First-principles data

## Rb<sub>2</sub>Si<sub>3</sub>O<sub>7</sub> [R-3m, rhombohedral]
r2SCAN meta-GGA results
theoretical smallest direct gap: 5.72 eV

## HfNiSb [F-43m, cubic]
r2SCAN meta-GGA results
theoretical VBM–CBM gap: 0.00 eV

## Ga<sub>3</sub>Si<sub>5</sub>P<sub>2</sub> [Pmma, orthorhombic]
DFT (PBEsol) results
average linear CTE at 300 K from full quasi-harmonic PBEsol calculations: 3.5 10⁻⁶/K
PBEsol percentage of the other modes' thermal expansion cancelled at 300 K by phonons that stiffen on expansion: 37 %

## ScHBrF [Cmc2<sub>1</sub>, orthorhombic]
HSE06+D3 results
average volume per atom: 14.8 A^3/atom

## Pd<sub>5</sub>B<sub>2</sub> [C2/c, monoclinic]
r2SCAN, from the Fermi surface results
average unscreened plasma frequency: 4.20 eV

## TaP [P-6m2]
phonons alone in PBEsol, at 300 K, with spin-orbit coupling results
phonon-limited electrical resistivity at 300 K including spin-orbit coupling: 26.86 μΩ·cm
electron λ<sub>mfp</sub> (300 K, with SOC): 27.6 nm

## Zr<sub>5</sub>Te<sub>6</sub> [Pm, monoclinic]
r2SCAN+D4 results
average volume per atom: 26.2 A^3/atom

## NbCl<sub>5</sub> [I4/m, tetragonal]
r2SCAN, of the electrons alone results
birefringence Δn: 0.092
index of refraction: 2.083

## MgGa<sub>3</sub> [I4/mmm, tetragonal]
r2SCAN, from the optical spectrum results
Drude plasma frequency: 8.96 eV

## AcPd<sub>3</sub> [Pm-3m, cubic]
r2SCAN meta-GGA results
electrical resistivity due to phonon scattering at 300 K in the direction of highest conductivity, calculated with r²SCAN: 6.92 μΩ·cm
resistivity ratio of the least conductive to the most conductive direction at the r2SCAN level: 1
phonon-limited resistivity at 77 K from the Ziman formula (r2SCAN): 1.45 μΩ·cm
temperature coefficient of the phonon-limited resistivity at 300 K in r2SCAN: 0.343 % per K
τ<sub>Drude</sub>(300 K): 31.6 fs
r2SCAN plasma frequency: 4.73 eV

## CaY<sub>5</sub>P<sub>4</sub> [P-3m1, trigonal]
r2SCAN meta-GGA results
remark: the magnetic order is undecided
total magnetic moment per atom: 0.00 μ_B/atom

## WCdPb2O6 [R3]
r2SCAN meta-GGA results
theoretical density: 9.45 g/cm³
energy above the lowest-energy combination of other phases: 11 meV atom⁻¹
cohesive energy (E<sub>coh</sub>): 4.91 eV atom⁻¹